Simulation summary

Task: estimate the hybrid DFT (HSE06) result for Ba3PbSbSe2Br [Immm].
Answer: highest zone-centre vibration of the computed cell 134.7 cm⁻¹

Q: What does EAM (force field) give for Mo5W [#65]?
A: The highest zone-centre vibration of the computed cell is 268.8 cm⁻¹.

Task: estimate the DFT (r2SCAN) result for Cs4Cd2Se3S [Cm].
Answer: highest zone-centre vibration of the computed cell 245.0 cm⁻¹ and energy of mixing from Cs2CdS2 and Cs2CdSe2 in the Ibam structure 1.555 meV/atom

Q: What does DFT (r2SCAN) give for delafossite InCuO2 [#166]?
A: The highest zone-centre vibration of the computed cell is 669.5 cm⁻¹.

Q: What does DFT-PBEsol give for CaIn2S4 [Fd-3m]?
A: The highest zone-centre vibration of the computed cell is 341.0 cm⁻¹.

Q: What does r2SCAN+D4 give for ZnMg3SeTeS2 [#25]?
A: The highest zone-centre vibration of the computed cell is 334.9 cm⁻¹ and the energy of mixing from ZnMg3SeTe3 and ZnMg3SeS3 in the Pmm2 structure is 39.13 meV/atom.

Task: estimate the hybrid DFT (HSE06) result for pyrite-type SiO2.
Answer: highest zone-centre vibration of the computed cell 843.4 cm⁻¹

Task: estimate the r2SCAN+D3(BJ)-ATM result for Ba2Zn3CdO6 [#5].
Answer: highest zone-centre vibration of the computed cell 597.6 cm⁻¹ and energy of mixing from BaZn2O3 and BaCd2O3 in the Immm structure 18.57 meV/atom

Q: What does DFT (r2SCAN) give for ordered Mg0.5Cd0.5S [#122]?
A: The highest zone-centre vibration of the computed cell is 349.6 cm⁻¹.

Q: What does DFT (r2SCAN) give for Cu3ZnO4 [#215]?
A: The highest zone-centre vibration of the computed cell is 483.4 cm⁻¹ and the Poisson's ratio (Hill average) is 0.431.

Q: What does DFT (r2SCAN) give for SnSeS [#24]?
A: The highest zone-centre vibration of the computed cell is 337.1 cm⁻¹ and the energy of mixing from SnSe2 and SnS2 in the I-42d structure is 2.097 meV/atom.

Q: What does HSEsol give for AgPbBr2Cl [Pm]?
A: The highest zone-centre vibration of the computed cell is 177.7 cm⁻¹ and the energy of mixing from AgPbBr3 and AgPbCl3 in the Pm structure is 3.333 meV/atom.

Q: What does MACE-MPA-0+D3(BJ) (machine-learned potential) give for MgVO2 [C2/m] (+2% uniaxial strain along [100], other dimensions held)?
A: The highest zone-centre vibration of the computed cell is 470.9 cm⁻¹, the energy relative to the unstrained cell is 3.417 meV/atom and the uniaxial stress, positive in tension is 5.224 GPa.

Task: estimate the DFT (r2SCAN) result for KTlCu4Nb2S8 [#6].
Answer: highest zone-centre vibration of the computed cell 444.8 cm⁻¹

Q: What does MACE-MPA-0 (machine-learned potential) give for PtCo2NiGe2 [Pmm2]?
A: The highest zone-centre vibration of the computed cell is 309.4 cm⁻¹ and the energy of mixing from PtNi3Ge2 and PtCo3Ge2 in the P4mm structure is 2.993 meV/atom.

Task: estimate the DFT-PBEsol result for YSF [#187].
Answer: highest zone-centre vibration of the computed cell 394.7 cm⁻¹

Q: What does vdW-DF3-opt1 give for Sr4Bi2O [I4/mmm]?
A: The highest zone-centre vibration of the computed cell is 287.5 cm⁻¹.

Q: What does DFT (LDA) give for PbSe [F-43m]?
A: The highest zone-centre vibration of the computed cell is 138.2 cm⁻¹.

Q: What does DFT (r2SCAN) give for K2AuBrCl3 [#38]?
A: The highest zone-centre vibration of the computed cell is 262.4 cm⁻¹ and the energy of mixing from K2AuBr4 and K2AuCl4 in the P4/mmm structure is -0.022 meV/atom.

Task: estimate the DFT (r2SCAN) result for MgInI2Cl [#123].
Answer: highest zone-centre vibration of the computed cell 358.9 cm⁻¹

Q: What does HISS give for ordered NiAl1.5In0.5 [#224]?
A: The highest zone-centre vibration of the computed cell is 296.6 cm⁻¹ and the energy of mixing from NiIn2 and NiAl2 in the Fm-3m structure is 61.60 meV/atom.

Task: estimate the DFT-PBEsol result for Ca2Bi2AlBO8 [#8].
Answer: highest zone-centre vibration of the computed cell 1206 cm⁻¹

Task: estimate the DFT (r2SCAN) result for ordered Rb0.5Na0.5H [#38].
Answer: highest zone-centre vibration of the computed cell 905.5 cm⁻¹

Q: What does LDA+SOC give for Mg3NbN3 [#63]?
A: The highest zone-centre vibration of the computed cell is 835.0 cm⁻¹.